Relaxed structures from a DFT study of Au on Ta's site at the 1/2⟨111⟩ screw dislocation in Ta (Im-3m)

They can include metastable forms and reference structures, such as a clean host or a free molecule. Learned potentials proposed many of the starting structures, and made any amorphous part.

The defect in the dipole's cell (AuTa404), relaxed in PBEsol with the first 222 atoms held:
405
Lattice="20.1175 -20.9409 1.3583 20.1175 20.9409 -1.3583 0 0 8.5265" pbc="T T T"
Ta 20.804 17.443 -1.094
Ta 11.43 10.471 -0.601
Ta 15.443 8.143 -0.408
Ta 23.48 12.792 -0.355
Ta 19.458 5.823 -0.274
Ta 19.456 10.471 -0.34
Ta 19.46 15.12 -0.248
Ta 6.075 5.815 -0.018
Ta 15.485 -1.178 0.117
Ta 10.098 3.543 0.249
Ta 4.705 -1.177 0.336
Ta 10.095 8.146 0.263
Ta 11.452 -3.509 0.509
Ta 14.115 5.815 0.529
Ta 14.104 10.471 0.475
Ta 26.17 12.791 0.496
Ta 11.443 -8.153 0.598
Ta 18.118 8.146 0.607
Ta 22.138 10.472 0.596
Ta 18.118 12.797 0.62
Ta 8.746 1.156 0.714
Ta 4.737 3.485 0.741
Ta 22.138 15.115 0.682
Ta 18.129 3.491 0.756
Ta 7.401 -5.836 0.891
Ta 14.124 1.143 0.868
Ta 18.154 -1.172 1.024
Ta 8.749 5.826 1.104
Ta 18.168 -5.827 1.238
Ta 3.366 -3.504 1.169
Ta 7.351 -1.213 1.179
Ta 22.187 -12.796 1.279
Ta 18.167 -10.471 1.303
Ta 22.187 -8.145 1.292
Ta 14.141 -3.52 1.258
Ta 26.201 -10.47 1.424
Ta 14.135 -8.151 1.41
Ta 12.771 8.145 1.365
Ta 3.385 1.16 1.489
Ta 12.771 3.489 1.484
Ta 16.779 10.472 1.513
Ta 10.095 -5.832 1.634
Ta 10.096 -1.192 1.639
Ta 16.785 5.818 1.579
Ta 20.797 8.15 1.568
Ta 20.796 12.794 1.581
Ta 24.825 15.109 1.56
Ta 20.804 17.443 1.748
Ta 16.803 1.158 1.829
Ta 7.421 3.49 1.853
Ta 6.049 -3.521 2.023
Ta 20.845 -15.119 2.147
Ta 16.823 -3.507 2.117
Ta 12.84 -1.213 2.105
Ta 20.849 -10.471 2.239
Ta 20.847 -5.822 2.173
Ta 11.442 5.825 2.249
Ta 11.43 10.471 2.241
Ta 24.862 -12.799 2.291
Ta 16.826 -8.151 2.261
Ta 2.035 -1.172 2.281
Ta 12.789 -5.837 2.379
Ta 6.066 1.143 2.444
Ta 15.443 8.143 2.435
Ta 28.875 -10.47 2.5
Ta 19.456 10.471 2.502
Ta 23.48 12.792 2.488
Ta 11.444 1.152 2.59
Ta 15.453 3.483 2.594
Ta 19.458 5.823 2.568
Ta 19.46 15.12 2.594
Ta 8.746 -8.153 2.663
Ta 8.739 -3.509 2.764
Ta 6.075 5.815 2.825
Ta 19.502 -3.498 3.03
Ta 15.485 -1.178 2.959
Ta 23.519 -15.124 3.134
Ta 10.098 3.543 3.091
Ta 10.095 8.146 3.105
Ta 19.509 -12.793 3.16
Ta 23.526 -10.471 3.228
Ta 19.508 -8.149 3.173
Ta 15.482 -5.833 3.197
Ta 4.705 -1.177 3.178
Ta 14.104 10.471 3.317
Ta 26.17 12.791 3.339
Ta 27.534 -12.796 3.361
Ta 11.443 -8.153 3.44
Ta 11.452 -3.509 3.352
Ta 14.115 5.815 3.371
Ta 18.118 8.146 3.449
Ta 22.138 10.472 3.438
Ta 18.118 12.796 3.462
Ta 22.138 15.115 3.524
Ta 8.746 1.156 3.556
Ta 4.737 3.485 3.583
Ta 18.129 3.491 3.598
Ta 7.401 -5.836 3.733
Ta 14.124 1.143 3.71
Ta 22.175 -17.45 3.944
Ta 18.154 -1.172 3.866
Ta 8.749 5.826 3.946
Ta 3.366 -3.504 4.011
Ta 7.351 -1.213 4.021
Ta 22.187 -12.796 4.121
Ta 18.167 -10.471 4.145
Ta 22.187 -8.145 4.134
Ta 18.168 -5.827 4.08
Ta 14.141 -3.52 4.1
Ta 12.771 8.145 4.207
Ta 26.201 -10.47 4.266
Ta 14.135 -8.151 4.252
Ta 3.385 1.16 4.331
Ta 12.771 3.489 4.326
Ta 16.785 5.818 4.422
Ta 20.797 8.15 4.41
Ta 16.779 10.472 4.355
Ta 20.796 12.794 4.423
Ta 24.825 15.109 4.402
Ta 10.095 -5.832 4.476
Ta 10.096 -1.192 4.481
Ta 20.804 17.443 4.59
Ta 16.803 1.158 4.671
Ta 7.421 3.49 4.695
Ta 6.049 -3.521 4.865
Ta 12.84 -1.213 4.947
Ta 20.845 -15.119 4.989
Ta 20.846 -5.822 5.015
Ta 16.823 -3.507 4.959
Ta 24.862 -12.799 5.134
Ta 20.849 -10.471 5.081
Ta 16.826 -8.151 5.103
Ta 2.035 -1.172 5.123
Ta 11.441 5.825 5.091
Ta 11.43 10.471 5.083
Ta 12.789 -5.837 5.221
Ta 28.875 -10.47 5.342
Ta 6.066 1.143 5.286
Ta 15.443 8.143 5.277
Ta 19.456 10.471 5.344
Ta 23.48 12.792 5.33
Ta 11.444 1.152 5.432
Ta 15.453 3.483 5.436
Ta 19.458 5.823 5.41
Ta 19.46 15.12 5.436
Ta 8.746 -8.153 5.505
Ta 8.739 -3.509 5.606
Ta 6.075 5.815 5.667
Ta 15.485 -1.178 5.801
Ta 19.502 -3.498 5.872
Ta 10.098 3.543 5.934
Ta 10.094 8.146 5.947
Ta 23.519 -15.124 5.976
Ta 19.509 -12.793 6.002
Ta 19.508 -8.149 6.015
Ta 15.482 -5.833 6.039
Ta 4.705 -1.177 6.02
Ta 23.526 -10.471 6.07
Ta 27.534 -12.796 6.204
Ta 11.452 -3.509 6.194
Ta 14.115 5.815 6.213
Ta 14.104 10.471 6.159
Ta 26.17 12.791 6.181
Ta 11.443 -8.153 6.282
Ta 18.118 8.146 6.291
Ta 22.138 10.472 6.28
Ta 18.118 12.796 6.304
Ta 8.746 1.156 6.398
Ta 4.736 3.485 6.425
Ta 18.129 3.491 6.441
Ta 22.138 15.115 6.365
Ta 7.401 -5.836 6.575
Ta 14.124 1.143 6.553
Ta 18.154 -1.172 6.708
Ta 22.175 -17.45 6.786
Ta 8.749 5.826 6.788
Ta 18.168 -5.827 6.922
Ta 3.366 -3.504 6.854
Ta 14.141 -3.52 6.942
Ta 7.351 -1.213 6.863
Ta 22.187 -12.796 6.963
Ta 18.167 -10.471 6.987
Ta 22.187 -8.145 6.976
Ta 12.771 8.145 7.049
Ta 26.201 -10.47 7.108
Ta 14.135 -8.151 7.094
Ta 3.385 1.16 7.173
Ta 12.771 3.489 7.168
Ta 16.779 10.472 7.197
Ta 24.825 15.109 7.244
Ta 10.095 -5.832 7.318
Ta 10.096 -1.192 7.323
Ta 16.785 5.818 7.263
Ta 20.797 8.15 7.252
Ta 20.796 12.794 7.264
Ta 16.803 1.158 7.513
Ta 7.421 3.49 7.536
Ta 6.049 -3.521 7.707
Ta 20.845 -15.119 7.831
Ta 16.823 -3.507 7.802
Ta 12.839 -1.213 7.789
Ta 20.849 -10.471 7.924
Ta 16.826 -8.151 7.946
Ta 20.847 -5.822 7.858
Ta 11.442 5.825 7.933
Ta 24.862 -12.799 7.976
Ta 2.035 -1.172 7.965
Ta 12.789 -5.837 8.063
Ta 6.066 1.143 8.128
Ta 28.875 -10.47 8.185
Ta 8.746 -8.153 8.347
Ta 11.444 1.152 8.274
Ta 15.453 3.483 8.277
Ta 8.739 -3.509 8.448
Ta 19.502 -3.498 8.715
Ta 23.519 -15.124 8.819
Ta 19.508 -12.793 8.845
Ta 23.526 -10.471 8.913
Ta 19.508 -8.149 8.858
Ta 15.482 -5.833 8.882
Ta 27.534 -12.796 9.046
Ta 22.175 -17.45 9.629
Ta 27.519 10.468 -0.531
Ta 23.484 8.149 -0.361
Ta 15.441 12.801 -0.394
Ta 23.479 3.511 -0.212
Ta 19.474 1.165 -0.065
Ta 34.253 3.506 -0.134
Ta 19.48 19.777 -0.01
Au 30.209 1.249 0.259
Ta 30.21 5.804 0.265
Ta 27.546 -3.47 0.405
Ta 36.926 -1.164 0.407
Ta 27.537 -8.139 0.534
Ta 26.176 8.147 0.488
Ta 26.169 3.505 0.649
Ta 32.972 1.211 0.703
Ta 22.139 5.829 0.663
Ta 31.554 -5.815 0.795
Ta 18.129 17.451 0.795
Ta 22.147 1.172 0.881
Ta 26.188 -1.133 1.027
Ta 32.895 5.818 1
Ta 22.176 -3.492 1.145
Ta 18.166 -15.113 1.214
Ta 35.564 -3.482 1.16
Ta 31.571 -1.134 1.188
Ta 28.865 8.147 1.302
Ta 14.129 -12.794 1.402
Ta 26.196 -5.808 1.365
Ta 28.841 3.513 1.404
Ta 12.77 12.798 1.38
Ta 24.823 5.833 1.546
Ta 24.826 10.47 1.48
Ta 10.094 -10.474 1.628
Ta 30.211 -8.14 1.636
Ta 35.62 1.181 1.559
Ta 16.786 15.124 1.608
Ta 30.225 -3.514 1.654
Ta 20.801 3.501 1.712
Ta 24.807 1.177 1.781
Ta 20.832 -19.777 1.908
Ta 34.23 -5.814 1.918
Ta 20.828 -1.166 1.965
Ta 31.567 3.5 1.987
Ta 16.825 -17.433 2.082
Ta 24.856 -3.48 2.145
Ta 28.85 -1.141 2.149
Ta 31.557 8.143 2.078
Ta 16.821 -12.793 2.251
Ta 24.865 -8.141 2.307
Ta 34.239 -1.137 2.283
Ta 27.516 10.471 2.311
Ta 12.786 -10.474 2.429
Ta 27.51 5.833 2.369
Ta 15.442 12.799 2.45
Ta 28.868 -5.814 2.489
Ta 38.273 1.173 2.458
Ta 23.481 8.152 2.481
Ta 23.476 3.51 2.63
Ta 27.405 1.203 2.675
Ta 34.252 3.516 2.706
Ta 19.477 1.164 2.777
Ta 19.481 19.775 2.832
Ta 32.89 -3.489 2.894
Ta 23.499 -1.159 2.917
Ta 19.503 -17.442 2.991
Ta 30.186 1.19 3.1
Ta 30.204 5.815 3.103
Ta 15.477 -15.111 3.174
Ta 23.523 -5.818 3.161
Ta 36.922 -1.16 3.246
Ta 15.478 -10.473 3.262
Ta 27.537 -3.481 3.257
Ta 26.173 8.15 3.334
Ta 27.537 -8.142 3.376
Ta 32.949 1.213 3.531
Ta 26.157 3.526 3.494
Ta 22.138 5.829 3.505
Ta 31.555 -5.818 3.636
Ta 18.129 17.45 3.638
Ta 22.146 1.174 3.723
Ta 32.904 5.837 3.849
Ta 26.177 -1.145 3.88
Ta 22.179 -3.49 3.986
Ta 35.569 -3.484 4
Ta 31.552 -1.135 4.023
Ta 18.165 -15.113 4.055
Ta 28.867 8.147 4.143
Ta 14.132 -12.792 4.241
Ta 26.195 -5.812 4.209
Ta 28.854 3.496 4.232
Ta 12.769 12.799 4.222
Ta 24.826 10.471 4.322
Ta 35.615 1.178 4.395
Ta 24.824 5.831 4.392
Ta 10.093 -10.474 4.47
Ta 30.211 -8.142 4.478
Ta 30.208 -3.533 4.491
Ta 16.784 15.124 4.45
Ta 24.807 1.178 4.634
Ta 20.799 3.501 4.555
Ta 20.831 -19.777 4.749
Ta 34.227 -5.813 4.761
Ta 20.825 -1.166 4.807
Ta 31.57 3.497 4.817
Ta 16.827 -17.433 4.925
Ta 31.556 8.148 4.92
Ta 24.854 -3.483 4.988
Ta 28.87 -1.132 4.991
Ta 16.824 -12.79 5.094
Ta 24.863 -8.142 5.148
Ta 34.246 -1.145 5.13
Ta 27.518 5.836 5.205
Ta 27.518 10.47 5.154
Ta 12.788 -10.471 5.272
Ta 28.866 -5.818 5.334
Ta 38.278 1.173 5.295
Ta 23.481 8.153 5.323
Ta 15.441 12.801 5.291
Ta 27.475 1.211 5.507
Ta 23.477 3.509 5.471
Ta 34.267 3.527 5.547
Ta 19.475 1.164 5.621
Ta 32.885 -3.483 5.727
Ta 19.477 19.775 5.674
Ta 19.506 -17.44 5.833
Ta 23.501 -1.16 5.76
Ta 30.235 1.189 5.942
Ta 15.481 -15.11 6.016
Ta 23.521 -5.818 6.004
Ta 30.217 5.815 5.953
Ta 15.48 -10.471 6.104
Ta 27.531 -3.487 6.092
Ta 36.926 -1.162 6.088
Ta 27.536 -8.143 6.218
Ta 26.174 8.149 6.176
Ta 26.17 3.513 6.336
Ta 22.14 5.829 6.348
Ta 33.016 1.204 6.364
Ta 31.553 -5.814 6.481
Ta 18.13 17.449 6.48
Ta 22.15 1.173 6.56
Ta 26.184 -1.138 6.727
Ta 32.911 5.832 6.684
Ta 22.179 -3.49 6.829
Ta 35.566 -3.481 6.844
Ta 18.167 -15.113 6.898
Ta 31.572 -1.147 6.863
Ta 28.865 8.143 6.985
Ta 14.132 -12.791 7.084
Ta 26.193 -5.813 7.052
Ta 28.854 3.498 7.063
Ta 12.769 12.802 7.064
Ta 35.615 1.176 7.247
Ta 24.828 5.83 7.233
Ta 24.827 10.469 7.164
Ta 10.094 -10.474 7.313
Ta 30.212 -8.14 7.32
Ta 30.191 -3.513 7.329
Ta 16.784 15.126 7.291
Ta 20.802 3.5 7.397
Ta 24.802 1.18 7.47
Ta 20.829 -19.778 7.592
Ta 34.226 -5.809 7.605
Ta 20.826 -1.165 7.648
Ta 31.579 3.512 7.646
Ta 16.828 -17.433 7.765
Ta 24.859 -3.481 7.829
Ta 28.851 -1.126 7.824
Ta 31.558 8.147 7.761
Ta 16.824 -12.79 7.936
Ta 24.865 -8.141 7.991
Ta 34.233 -1.135 7.982
Ta 12.789 -10.471 8.114
Ta 38.275 1.171 8.138
Ta 27.525 5.817 8.054
Ta 28.868 -5.815 8.174
Ta 27.449 1.209 8.339
Ta 32.874 -3.473 8.581
Ta 23.497 -1.163 8.599
Ta 19.503 -17.44 8.676
Ta 23.523 -5.816 8.847
Ta 15.481 -15.108 8.862
Ta 15.48 -10.472 8.946

The defect in the dipole's cell (AuTa404), relaxed in PBEsol with the first 222 atoms held:
405
Lattice="20.1175 -20.9409 1.3583 20.1175 20.9409 -1.3583 0 0 8.5265" pbc="T T T"
Ta 11.43 10.471 -0.601
Ta 15.443 8.143 -0.408
Ta 23.479 8.151 -0.363
Ta 23.48 12.792 -0.355
Ta 19.458 5.823 -0.274
Ta 19.456 10.471 -0.34
Ta 19.476 1.164 -0.065
Ta 6.075 5.815 -0.018
Ta 15.485 -1.178 0.117
Ta 10.098 3.543 0.249
Ta 4.705 -1.177 0.336
Ta 10.095 8.146 0.263
Ta 11.452 -3.509 0.509
Ta 14.115 5.815 0.529
Ta 14.104 10.471 0.475
Ta 26.17 12.791 0.496
Ta 11.443 -8.153 0.598
Ta 18.118 8.146 0.607
Ta 22.138 10.472 0.596
Ta 8.746 1.156 0.714
Ta 4.737 3.485 0.741
Ta 22.137 5.828 0.661
Ta 22.138 15.115 0.682
Ta 18.129 3.491 0.756
Ta 7.401 -5.836 0.891
Ta 14.124 1.143 0.868
Ta 18.154 -1.172 1.024
Ta 22.176 -3.49 1.143
Ta 8.749 5.826 1.104
Ta 18.168 -5.827 1.238
Ta 3.366 -3.504 1.169
Ta 7.351 -1.213 1.179
Ta 22.187 -12.796 1.279
Ta 22.187 -8.145 1.292
Ta 14.141 -3.52 1.258
Ta 26.201 -10.47 1.424
Ta 14.135 -8.151 1.41
Ta 12.771 8.145 1.365
Ta 12.771 3.489 1.484
Ta 16.779 10.472 1.513
Ta 24.824 10.471 1.48
Ta 10.095 -5.832 1.634
Ta 10.096 -1.192 1.639
Ta 16.785 5.818 1.579
Ta 20.797 8.15 1.568
Ta 20.796 12.794 1.581
Ta 24.825 15.109 1.56
Ta 20.803 3.499 1.711
Ta 16.803 1.158 1.829
Ta 7.421 3.49 1.853
Ta 6.049 -3.521 2.023
Ta 20.829 -1.164 1.964
Ta 16.823 -3.507 2.117
Ta 12.84 -1.213 2.105
Ta 20.849 -10.471 2.239
Ta 20.847 -5.822 2.173
Ta 11.442 5.825 2.249
Ta 11.43 10.471 2.241
Ta 24.862 -12.799 2.291
Ta 16.826 -8.151 2.261
Ta 24.862 -8.143 2.306
Ta 12.789 -5.837 2.379
Ta 6.066 1.143 2.444
Ta 15.443 8.143 2.435
Ta 28.875 -10.47 2.5
Ta 23.479 8.151 2.48
Ta 19.456 10.471 2.502
Ta 23.48 12.792 2.488
Ta 11.444 1.152 2.59
Ta 15.453 3.483 2.594
Ta 19.458 5.823 2.568
Ta 8.746 -8.153 2.663
Ta 8.739 -3.509 2.764
Ta 19.476 1.164 2.777
Ta 6.075 5.815 2.825
Ta 19.502 -3.498 3.03
Ta 15.485 -1.178 2.959
Ta 23.519 -15.124 3.134
Ta 10.098 3.543 3.091
Ta 10.095 8.146 3.105
Ta 23.526 -10.471 3.228
Ta 19.508 -8.149 3.173
Ta 15.482 -5.833 3.197
Ta 23.52 -5.817 3.162
Ta 4.705 -1.177 3.178
Ta 14.104 10.471 3.317
Ta 26.17 12.791 3.339
Ta 27.534 -12.796 3.361
Ta 11.443 -8.153 3.44
Ta 11.452 -3.509 3.352
Ta 14.115 5.815 3.371
Ta 18.118 8.146 3.449
Ta 22.138 10.472 3.438
Ta 22.137 5.828 3.503
Ta 22.138 15.115 3.524
Ta 8.746 1.156 3.556
Ta 4.737 3.485 3.583
Ta 18.129 3.491 3.598
Ta 7.401 -5.836 3.733
Ta 14.124 1.143 3.71
Ta 18.154 -1.172 3.866
Ta 8.749 5.826 3.946
Ta 3.366 -3.504 4.011
Ta 22.176 -3.49 3.985
Ta 7.351 -1.213 4.021
Ta 22.187 -12.796 4.121
Ta 22.187 -8.145 4.134
Ta 18.168 -5.827 4.08
Ta 14.141 -3.52 4.1
Ta 12.771 8.145 4.207
Ta 26.201 -10.47 4.266
Ta 14.135 -8.151 4.252
Ta 12.771 3.489 4.326
Ta 24.824 10.471 4.322
Ta 16.785 5.818 4.422
Ta 20.797 8.15 4.41
Ta 16.779 10.472 4.355
Ta 20.796 12.794 4.423
Ta 24.825 15.109 4.402
Ta 10.095 -5.832 4.476
Ta 10.096 -1.192 4.481
Ta 20.803 3.499 4.553
Ta 16.803 1.158 4.671
Ta 7.421 3.49 4.695
Ta 20.829 -1.164 4.806
Ta 6.049 -3.521 4.865
Ta 12.84 -1.213 4.947
Ta 20.846 -5.822 5.015
Ta 16.823 -3.507 4.959
Ta 24.862 -12.799 5.134
Ta 20.849 -10.471 5.081
Ta 16.826 -8.151 5.103
Ta 24.862 -8.143 5.149
Ta 11.441 5.825 5.091
Ta 11.43 10.471 5.083
Ta 12.789 -5.837 5.221
Ta 28.875 -10.47 5.342
Ta 6.066 1.143 5.286
Ta 15.443 8.143 5.277
Ta 23.479 8.151 5.322
Ta 19.456 10.471 5.344
Ta 23.48 12.792 5.33
Ta 11.444 1.152 5.432
Ta 15.453 3.483 5.436
Ta 19.458 5.823 5.41
Ta 8.746 -8.153 5.505
Ta 8.739 -3.509 5.606
Ta 19.476 1.164 5.619
Ta 6.075 5.815 5.667
Ta 15.485 -1.178 5.801
Ta 19.502 -3.498 5.872
Ta 10.098 3.543 5.934
Ta 10.094 8.146 5.947
Ta 23.519 -15.124 5.976
Ta 19.508 -8.149 6.015
Ta 15.482 -5.833 6.039
Ta 23.52 -5.817 6.004
Ta 4.705 -1.177 6.02
Ta 23.526 -10.471 6.07
Ta 27.534 -12.796 6.204
Ta 11.452 -3.509 6.194
Ta 14.115 5.815 6.213
Ta 14.104 10.471 6.159
Ta 26.17 12.791 6.181
Ta 11.443 -8.153 6.282
Ta 22.137 5.828 6.345
Ta 18.118 8.146 6.291
Ta 22.138 10.472 6.28
Ta 8.746 1.156 6.398
Ta 4.736 3.485 6.425
Ta 18.129 3.491 6.441
Ta 22.138 15.115 6.365
Ta 7.401 -5.836 6.575
Ta 14.124 1.143 6.553
Ta 18.154 -1.172 6.708
Ta 22.176 -3.49 6.827
Ta 8.749 5.826 6.788
Ta 18.168 -5.827 6.922
Ta 3.366 -3.504 6.854
Ta 14.141 -3.52 6.942
Ta 7.351 -1.213 6.863
Ta 22.187 -12.796 6.963
Ta 22.187 -8.145 6.976
Ta 12.771 8.145 7.049
Ta 26.201 -10.47 7.108
Ta 14.135 -8.151 7.094
Ta 12.771 3.489 7.168
Ta 16.779 10.472 7.197
Ta 24.824 10.471 7.163
Ta 24.825 15.109 7.244
Ta 10.095 -5.832 7.318
Ta 10.096 -1.192 7.323
Ta 16.785 5.818 7.263
Ta 20.797 8.15 7.252
Ta 20.796 12.794 7.264
Ta 20.803 3.499 7.395
Ta 16.803 1.158 7.513
Ta 7.421 3.49 7.536
Ta 20.829 -1.164 7.649
Ta 6.049 -3.521 7.707
Ta 16.823 -3.507 7.802
Ta 12.839 -1.213 7.789
Ta 20.849 -10.471 7.924
Ta 16.826 -8.151 7.946
Ta 20.847 -5.822 7.858
Ta 11.442 5.825 7.933
Ta 24.862 -12.799 7.976
Ta 24.862 -8.143 7.991
Ta 12.789 -5.837 8.063
Ta 6.066 1.143 8.128
Ta 28.875 -10.47 8.185
Ta 8.746 -8.153 8.347
Ta 11.444 1.152 8.274
Ta 15.453 3.483 8.277
Ta 8.739 -3.509 8.448
Ta 19.502 -3.498 8.715
Ta 23.519 -15.124 8.819
Ta 23.52 -5.817 8.846
Ta 23.526 -10.471 8.913
Ta 19.508 -8.149 8.858
Ta 15.482 -5.833 8.882
Ta 27.534 -12.796 9.046
Ta 20.802 17.443 -1.098
Ta 27.518 10.469 -0.529
Ta 15.442 12.804 -0.397
Ta 19.457 15.123 -0.252
Ta 23.484 3.507 -0.216
Ta 34.307 3.588 -0.137
Ta 19.483 19.773 -0.013
Ta 30.225 5.808 0.281
Ta 27.542 -3.481 0.415
Ta 36.907 -1.144 0.398
Ta 30.227 1.21 0.368
Ta 27.535 -8.142 0.534
Ta 26.174 8.149 0.492
Ta 26.173 3.52 0.649
Ta 18.117 12.799 0.618
Au 33.063 1.275 0.717
Ta 31.559 -5.818 0.787
Ta 18.119 17.458 0.79
Ta 22.153 1.172 0.875
Ta 26.191 -1.14 1.03
Ta 32.91 5.818 1.02
Ta 35.555 -3.457 1.143
Ta 31.583 -1.145 1.083
Ta 18.173 -15.11 1.218
Ta 18.168 -10.47 1.303
Ta 28.869 8.149 1.304
Ta 14.133 -12.782 1.406
Ta 26.194 -5.811 1.369
Ta 28.864 3.506 1.421
Ta 12.771 12.799 1.374
Ta 3.387 1.16 1.489
Ta 24.824 5.834 1.547
Ta 10.096 -10.473 1.631
Ta 30.213 -8.143 1.633
Ta 30.219 -3.525 1.644
Ta 35.684 1.189 1.577
Ta 16.785 15.128 1.6
Ta 20.801 17.443 1.744
Ta 24.82 1.179 1.786
Ta 20.833 -19.779 1.902
Ta 34.231 -5.805 1.907
Ta 31.564 3.484 2.027
Ta 16.828 -17.433 2.087
Ta 20.846 -15.119 2.147
Ta 24.854 -3.483 2.146
Ta 28.89 -1.141 2.141
Ta 31.56 8.147 2.084
Ta 16.825 -12.788 2.258
Ta 2.036 -1.173 2.279
Ta 34.236 -1.118 2.272
Ta 27.517 10.47 2.312
Ta 12.789 -10.472 2.433
Ta 27.52 5.836 2.369
Ta 15.443 12.8 2.445
Ta 28.87 -5.817 2.487
Ta 38.298 1.172 2.469
Ta 27.445 1.212 2.64
Ta 23.48 3.51 2.625
Ta 19.458 15.121 2.591
Ta 34.276 3.53 2.729
Ta 19.474 19.773 2.831
Ta 32.893 -3.474 2.855
Ta 23.502 -1.159 2.913
Ta 19.508 -17.439 2.993
Ta 30.21 5.828 3.128
Ta 15.477 -15.112 3.177
Ta 19.51 -12.793 3.161
Ta 36.901 -1.146 3.234
Ta 30.112 1.195 3.238
Ta 15.479 -10.47 3.263
Ta 27.538 -3.485 3.253
Ta 26.171 8.152 3.334
Ta 27.535 -8.142 3.375
Ta 32.906 1.212 3.547
Ta 26.16 3.525 3.493
Ta 18.118 12.797 3.461
Ta 31.558 -5.825 3.626
Ta 18.121 17.457 3.634
Ta 22.152 1.172 3.718
Ta 22.177 -17.45 3.944
Ta 31.535 -1.177 3.919
Ta 26.176 -1.146 3.873
Ta 32.902 5.816 3.858
Ta 35.567 -3.485 3.989
Ta 18.167 -15.115 4.06
Ta 18.166 -10.473 4.146
Ta 28.866 8.152 4.149
Ta 14.132 -12.794 4.249
Ta 26.19 -5.817 4.21
Ta 12.771 12.794 4.217
Ta 3.386 1.16 4.33
Ta 28.841 3.527 4.267
Ta 35.573 1.18 4.393
Ta 24.821 5.835 4.39
Ta 16.785 15.128 4.443
Ta 10.093 -10.471 4.473
Ta 30.211 -8.148 4.474
Ta 30.206 -3.545 4.485
Ta 24.817 1.181 4.631
Ta 20.799 17.444 4.586
Ta 34.23 -5.815 4.748
Ta 20.832 -19.779 4.751
Ta 16.818 -17.443 4.93
Ta 31.553 3.487 4.867
Ta 31.561 8.144 4.926
Ta 20.845 -15.12 4.99
Ta 24.851 -3.484 4.989
Ta 28.85 -1.159 4.992
Ta 16.822 -12.793 5.098
Ta 2.035 -1.174 5.122
Ta 34.214 -1.143 5.092
Ta 27.516 5.837 5.215
Ta 27.517 10.471 5.154
Ta 12.787 -10.475 5.275
Ta 28.863 -5.829 5.327
Ta 38.276 1.169 5.302
Ta 15.443 12.8 5.288
Ta 19.459 15.12 5.434
Ta 27.462 1.212 5.482
Ta 23.479 3.51 5.469
Ta 34.245 3.496 5.571
Ta 32.893 -3.509 5.696
Ta 19.472 19.778 5.67
Ta 19.499 -17.443 5.838
Ta 23.5 -1.157 5.756
Ta 15.481 -15.103 6.023
Ta 19.509 -12.792 6.003
Ta 30.208 5.832 5.962
Ta 15.48 -10.469 6.104
Ta 27.528 -3.491 6.098
Ta 36.9 -1.151 6.086
Ta 30.175 1.181 6.057
Ta 27.534 -8.144 6.218
Ta 26.171 8.151 6.177
Ta 26.166 3.521 6.335
Ta 18.117 12.798 6.303
Ta 32.928 1.173 6.412
Ta 31.557 -5.831 6.468
Ta 18.124 17.456 6.475
Ta 22.154 1.173 6.561
Ta 31.513 -1.24 6.739
Ta 26.186 -1.141 6.718
Ta 32.905 5.813 6.711
Ta 22.176 -17.451 6.786
Ta 35.564 -3.482 6.823
Ta 18.165 -15.116 6.899
Ta 18.167 -10.47 6.988
Ta 28.865 8.152 6.992
Ta 14.131 -12.79 7.089
Ta 26.19 -5.814 7.053
Ta 28.87 3.509 7.108
Ta 12.771 12.798 7.06
Ta 3.383 1.159 7.172
Ta 35.616 1.191 7.236
Ta 24.825 5.833 7.232
Ta 10.094 -10.471 7.316
Ta 30.212 -8.148 7.319
Ta 30.197 -3.56 7.328
Ta 16.784 15.133 7.287
Ta 24.83 1.181 7.47
Ta 20.827 -19.779 7.59
Ta 34.231 -5.812 7.594
Ta 31.584 3.493 7.687
Ta 16.814 -17.435 7.771
Ta 20.845 -15.12 7.831
Ta 24.853 -3.481 7.832
Ta 28.884 -1.131 7.844
Ta 31.559 8.141 7.769
Ta 16.824 -12.788 7.937
Ta 34.218 -1.131 7.933
Ta 2.035 -1.174 7.964
Ta 12.787 -10.474 8.117
Ta 38.266 1.171 8.148
Ta 27.525 5.834 8.056
Ta 28.864 -5.826 8.172
Ta 27.486 1.213 8.323
Ta 32.887 -3.478 8.541
Ta 23.506 -1.157 8.596
Ta 19.501 -17.442 8.678
Ta 19.51 -12.791 8.846
Ta 15.493 -15.085 8.856
Ta 15.48 -10.469 8.947
Ta 22.176 -17.45 9.628
